Computed values

initially bare a-HfO2 with 10.0 HF adsorbed per nm², reaction HF(g) → HF(surface, split or whole), surface area of 1.20 nm² per cell by HSE06//r2SCAN+rVV10 (remark: not checked against measurements; a rebuilt layer, which a real surface needn't reach; one patch of a glass that a learned potential made) => average ΔE of reaction over the coverage range from zero to the present coverage -1.33 eV, avg. reaction energy, initial coverage 7.5 nm⁻², final coverage as stated -0.90 eV